Calculated properties

Formula & Symmetry & System & Method & Remark & Result & expt. \\
\hline
Mg2GdAu & I4/mmm & - & DFT (PBEsol) & - & D_calc 8.235 g/cm^3; average nearest-neighbor distance ⟨d_NN⟩ 2.977 angstrom; cell parameter a 4.857 angstrom; cell length c 6.886 angstrom; mean bond length between the Au site and its 8 nearest neighbours 2.977 angstrom & - \\
Zr2WVS8 & Pmm2 & - & r2SCAN+D3(BJ) & - & D_calc 4.675 g/cm^3; average nearest-neighbor distance ⟨d_NN⟩ 2.433 angstrom; cell parameter a 3.348 angstrom; b 12.14 angstrom; cell length c 5.889 angstrom; mean bond length between the V site and its 6 nearest neighbours 2.402 angstrom & - \\
Ti3Ni5Al2 & P4/mmm & - & r2SCAN meta-GGA & - & D_calc 6.378 g/cm^3; average nearest-neighbor distance ⟨d_NN⟩ 2.541 angstrom; cell parameter a 2.933 angstrom; cell length c 14.87 angstrom; d_avg (Ni site to first-shell neighbours) 2.641 angstrom & - \\
Zn2PtO4 & Imma & Imma ordered phase, 62% dissimilar pairs & r2SCAN meta-GGA & - & D_calc 8.388 g/cm^3; average nearest-neighbor distance ⟨d_NN⟩ 2.028 angstrom; cell parameter a 6.117 angstrom; b 8.099 angstrom; cell length c 6.232 angstrom & - \\
cubic perovskite BaMoO3 & Pm-3m & - & DFT (PBEsol) & - & D_calc 7.237 g/cm^3; average nearest-neighbor distance ⟨d_NN⟩ 2.172 angstrom; cell parameter a 4.011 angstrom; mean bond length between the Ba site and its 12 nearest neighbours 2.836 angstrom & density = 7.08 g/cm³ (cubic perovskite, theoretical density), a = 4.04 Å (perovskite type) \\
SrCaCu2F8 & I422 & - & r2SCAN meta-GGA & - & D_calc 4.228 g/cm^3; average nearest-neighbor distance ⟨d_NN⟩ 1.984 angstrom; cell parameter a 5.534 angstrom; cell length c 10.44 angstrom; mean bond length between the Cu site and its 4 nearest neighbours 1.897 angstrom & - \\
PtCu & Pm-3m & - & r2SCAN meta-GGA & - & D_calc 16.01 g/cm^3; average nearest-neighbor distance ⟨d_NN⟩ 2.592 angstrom; cell parameter a 2.994 angstrom; minimum Pt–neighbor distance d_min 2.592 angstrom & PtCu (hongshiite, R-3m): density = 15.75 g/cm³ \\
Mg2PbGeO4 & Cm & - & r2SCAN meta-GGA & - & D_calc 6.146 g/cm^3; average nearest-neighbor distance ⟨d_NN⟩ 2.041 angstrom; cell parameter a 4.427 angstrom; b 4.333 angstrom; cell length c 11.06 angstrom; β (conventional cell) 90.75 ° & - \\
PbMgSSe & R3m & R3m order with 25% unlike pairs & HSE06 hybrid DFT & - & D_calc 6.111 g/cm^3; average nearest-neighbor distance ⟨d_NN⟩ 2.804 angstrom; cell parameter a 4.004 angstrom; cell length c 80.45 angstrom & - \\
ReCoGe & P-62m & - & DFT (PBEsol) & - & D_calc 13.82 g/cm^3; average nearest-neighbor distance ⟨d_NN⟩ 2.352 angstrom; cell parameter a 5.867 angstrom; cell length c 3.842 angstrom; mean bond length between the Re site and its 11 nearest neighbours 2.720 angstrom & - \\
CoTiN2 & P3m1 & - & r2SCAN meta-GGA & - & D_calc 5.760 g/cm^3; average nearest-neighbor distance ⟨d_NN⟩ 1.911 angstrom; cell parameter a 2.986 angstrom; cell length c 5.033 angstrom; mean bond length between the Co site and its 4 nearest neighbours 1.890 angstrom & - \\
CuPdNi2Al2 & Amm2 & - & r2SCAN meta-GGA & - & D_calc 7.633 g/cm^3; average nearest-neighbor distance ⟨d_NN⟩ 2.518 angstrom; cell parameter a 3.570 angstrom; b 3.763 angstrom; cell length c 11.05 angstrom; mean bond length between the Pd site and its 12 nearest neighbours 2.590 angstrom & - \\
Hg6Cu & R-3m & - & r2SCAN meta-GGA & - & D_calc 13.13 g/cm^3; cell parameter a 7.903 angstrom; cell length c 8.887 angstrom; mean bond length between the Hg site and its 12 nearest neighbours 3.297 angstrom & - \\
RhInCu2 & Pmm2 & - & r2SCAN meta-GGA & - & D_calc 9.907 g/cm^3; average nearest-neighbor distance ⟨d_NN⟩ 2.613 angstrom; cell parameter a 2.856 angstrom; b 8.540 angstrom; cell length c 4.739 angstrom; mean bond length between the In site and its 12 nearest neighbours 2.757 angstrom & - \\
BaHgAsF & P4/nmm & - & r2SCAN meta-GGA & - & D_calc 7.658 g/cm^3; average nearest-neighbor distance ⟨d_NN⟩ 2.742 angstrom; cell parameter a 4.485 angstrom; mean bond length between the Hg site and its 8 nearest neighbours 2.996 angstrom & - \\
MoGa2SbO8 & Cmmm & - & r2SCAN meta-GGA & not the ground state & D_calc 6.274 g/cm^3; average nearest-neighbor distance ⟨d_NN⟩ 1.957 angstrom; cell parameter a 6.385 angstrom; b 6.516 angstrom; cell length c 6.172 angstrom; mean bond length between the Ga site and its 6 nearest neighbours 1.990 angstrom & - \\